r²SCAN gives potassium calcium carbonate fluoride (KCa(CO$_{3}$)F) (P-6m2) a Kurtz–Perry effective second-harmonic generation coefficient d$_{KP}$ of 1.61 pm/V, a d$_{max}$ for E(2ω) ∥ E(ω) of 2.33 pm/V and a Miller's ratio of 0.682 pm/V.

r²SCAN gives ScIn3S6 (R3) a Kurtz–Perry effective second-harmonic generation coefficient d$_{KP}$ of 5.56 pm/V, a d$_{max}$ for E(2ω) ∥ E(ω) of 7.75 pm/V and a Miller's ratio of 0.018 pm/V.

r²SCAN predicts that ZrPtSn (F-43m) has a Kurtz–Perry effective second-harmonic generation coefficient d$_{KP}$ of 45.0 pm/V, a d$_{max}$ for E(2ω) ∥ E(ω) of 61.4 pm/V, an index of refraction (n) of 3.949 and a Miller's ratio of 0.014 pm/V.

r²SCAN predicts that half-Heusler TiIrAs has a Kurtz–Perry effective second-harmonic generation coefficient d$_{KP}$ of 153 pm/V, a d$_{max}$ for E(2ω) ∥ E(ω) of 210 pm/V, an index of refraction (n) of 4.114 and a Miller's ratio of 0.038 pm/V.

r²SCAN predicts that BaYZn$_{3}$GaO$_{7}$ (P6$_{3}$mc) has a Kurtz–Perry effective second-harmonic generation coefficient d$_{KP}$ of 0.88 pm/V, a d$_{max}$ for E(2ω) ∥ E(ω) of 2.06 pm/V and a Miller's ratio of 0.041 pm/V.

r²SCAN predicts that NaSm$_{3}$GeS$_{7}$ (P6$_{3}$) has a Kurtz–Perry effective second-harmonic generation coefficient d$_{KP}$ of 2.89 pm/V, a d$_{max}$ for E(2ω) ∥ E(ω) of 3.39 pm/V and a Miller's ratio of 0.017 pm/V.

r²SCAN gives Bi$_{3}$(Se$_{2}$O$_{5}$)(SeO$_{3}$)$_{3}$F (P2$_{1}$) a Kurtz–Perry effective second-harmonic generation coefficient d$_{KP}$ of 1.26 pm/V, a d$_{max}$ for E(2ω) ∥ E(ω) of 1.63 pm/V and a Miller's ratio of 0.052 pm/V.

r²SCAN predicts that calcium peroxide (CaO$_{2}$) (Pna2$_{1}$) has a Kurtz–Perry effective second-harmonic generation coefficient d$_{KP}$ of 3.18 pm/V, a d$_{max}$ for E(2ω) ∥ E(ω) of 5.93 pm/V and a Miller's ratio of 0.295 pm/V.

r²SCAN predicts that Tl3V5O14 (P31m) has a Kurtz–Perry effective second-harmonic generation coefficient d$_{KP}$ of 17.8 pm/V, a d$_{max}$ for E(2ω) ∥ E(ω) of 22.1 pm/V and a Miller's ratio of 0.286 pm/V.

r²SCAN predicts that Mg$_{2}$HgSe$_{3}$ (magnesium mercury selenide) (Cc) has a Kurtz–Perry effective second-harmonic generation coefficient d$_{KP}$ of 19.8 pm/V, a d$_{max}$ for E(2ω) ∥ E(ω) of 30.1 pm/V and a Miller's ratio of 0.203 pm/V.

r²SCAN gives cesium cadmium phosphate (CsCdPO$_{4}$) (P2$_{1}$) a Kurtz–Perry effective second-harmonic generation coefficient d$_{KP}$ of 0.77 pm/V, a d$_{max}$ for E(2ω) ∥ E(ω) of 1.10 pm/V and a Miller's ratio of 0.152 pm/V.

r²SCAN predicts that AgZn$_{2}$AlSe$_{4}$ (silver zinc aluminum selenide) (I-42m) has a Kurtz–Perry effective second-harmonic generation coefficient d$_{KP}$ of 16.0 pm/V, a d$_{max}$ for E(2ω) ∥ E(ω) of 21.8 pm/V and a Miller's ratio of 0.105 pm/V.